Calculated properties

| Formula | Symmetry | Case | observed | Functional | Result |
|---|---|---|---|---|---|
| CuAlSnS4 | I-4 | - | - | r2SCAN | computed band-gap energy 1.47 eV |
| Mg₄CuO₅ | P2₁/m | - | - | r²SCAN+U (on a learned potential's structures, which DFT didn't relax again where its forces were small, with any size correction from that potential's own relaxations) | migration energy for vacancy-mediated O diffusion along the most favorable pathway 1.47 eV |
| hexagonal GaPtMn(101̄3) slab | - | - | - | r2SCAN | E_surf 1.33 J/m² |
| Al₂Zr₃C₂ | R3̄m | - | - | r2SCAN | cell volume per atom 16.5 A^3/atom |
| Rh₂YLa | Amm2 | - | - | r2SCAN | modulus of elasticity in shear 25 GPa; Young's modulus E 67 GPa |
| WTa₃(112) slab | Immm | - | - | r2SCAN | work function 4.83 eV |
| Sr2ZrGeO6 | I4/m | - | - | PBE0 | computed band-gap energy 6.83 eV |
| Bi₄PbGe₅O₁₈ | Pm | - | - | r²SCANh | heat of formation -1.51 eV per atom |
| Sc2Te3 | P2/m | - | - | r²SCAN+rVV10 | heat of formation -1.41 eV per atom |
| Ti₉Si₁₂Se₂S | Pmmn | - | - | r2SCAN | cell volume per atom 15.0 A^3/atom |
| pyrite-type MgSe2 | Pa-3 | - | - | r²SCAN+rVV10 | computed band-gap energy 2.05 eV |
| Hf2CBi2 | R-3m | - | - | r²SCAN+rVV10 | cell volume per atom 22.0 A^3/atom |
| Hf₅Ge₂Si₃O₂₀ | I4̄ | - | - | r2SCAN | cell volume per atom 11.1 A^3/atom |
| HfNbC2 | P4/nmm | (110) surface | - | learned potential, on a structure that it relaxed and DFT didn't | E_ads of CO (MLIP energy and geometry, no DFT relaxation) -0.66 eV |
| Ti₃CuBiCa₃O₁₂ | P1 | - | - | r2SCAN | cell volume per atom 11.3 A^3/atom |
| Au₂V₄C₃ | P3̄m1 | - | - | r2SCAN | modulus of elasticity in shear 93 GPa; Young's modulus E 245 GPa |
| TaAlO₄ | P2/c | - | - | HSE06 | computed E_g (direct) 5.54 eV; bandgap calculated with spin–orbit coupling (SOC) 5.28 eV |
| TiAlLaSrO₆ | F4̄3m | - | - | r2SCAN | cell volume per atom 11.3 A^3/atom |
| YBi3O6 | R-3 | Pb on Bi's site | - | the study of a defect (r²SCAN, against HSE06's band edges) | defect formation energy at mid-gap under the most favorable growth conditions -0.10 eV |
| Al₅Lu₃O₁₂ garnet | - | - | band gap = 7.0 eV (garnet) | HSE06 | computed band-gap energy 6.64 eV |
| ZrO₂ | Pbcn | - | ZrO2 (monoclinic, P21/c): mean surface energy = 2.9 J/m² (surface enthalpy, hydrated surface, averaged over facets, calorimetry on nanoparticles) | r2SCAN | mean surface energy of the equilibrium morphology 1.39 J/m²; equilibrium morphology flatness 1.06; equilibrium crystal shape (ECS) elongation 1.04; equilibrium crystal shape (ECS) sphericity Ψ 0.96; 5 nm particle formation energy -3.565 eV per atom |
| Pb₆Hf₁₅C₁₀ | P3̄m1 | - | - | r2SCAN | heat of formation -0.83 eV per atom |
| CuBiO₃ | R3c | - | - | r2SCAN | magnetic moment per atom 0.00 μ_B/atom |
| Sr₂CdP₂O₈(011̄8) slab | R3 | - | - | r2SCAN | E_surf 0.71 J/m² |
| RuNiSc₂(111) slab | Fm3̄m | - | - | r2SCAN | work function 3.51 eV |
| Ti₄Sr₄Ge₅O₂₂ | P2₁/c | - | - | HSE06 | cell volume per atom 12.6 A^3/atom |
| RbBa2AgHg2Se2S2F2 | C2/m | (130) surface | - | r2SCAN | E_surf 0.32 J/m² |
| In₄Sc₆CuAg₄Li₅O₂₀ | C2/m | - | - | r2SCAN | cell volume per atom 12.2 A^3/atom |
| hexagonal Ga₂S₃ | - | - | - | the study of doping limits (r²SCAN, against HSE06's band edges) | E_CBM − E_pin for n-type doping 0.20 eV; E_pin(p-type) − E_VBM 0.28 eV |
| Cu₁₀MnPdP₄O₁₆ | P1 | - | - | HSE06 | computed E_g (direct) 1.39 eV |
| LuNaF₄ | P3 | - | - | r2SCAN | cell volume per atom 11.6 A^3/atom |
| Bi₂MnZr₆ | P6̄2m | face: (0 0 1) | - | a learned potential, on slabs that it relaxed and DFT didn't | ⟨γ⟩_Wulff (MLIP-relaxed slabs, not DFT-relaxed) 1.56 J/m²; surface area share of the dominant form in the equilibrium morphology (slabs relaxed by ML potential, not DFT) 37 %; Wulff shape flatness (MLIP-relaxed slabs, no DFT relaxation) 1; equilibrium crystal shape (ECS) elongation from MLFF-relaxed slabs without DFT relaxation 1.16; Wulff shape sphericity (MLIP-relaxed slabs, no DFT relaxation) 0.96; {001} contribution to the surface area of the equilibrium crystal shape (ECS), from slabs optimized with an ML potential rather than DFT 2 % |